TiTe (space group P63/mmc), (10-12) surface, ending in Te over 2 Ti | r2SCAN | work function: 3.97 eV